r2SCAN+rVV10 run on CsAsTe2 [P2_1/c] finished: magnetic moment = 0.00 μB/atom
r2SCAN, from the optical spectrum run on La-Zn-Ga compound La3Zn3Ga2 [Cmcm] finished: free-carrier plasma frequency ωp = 2.35 eV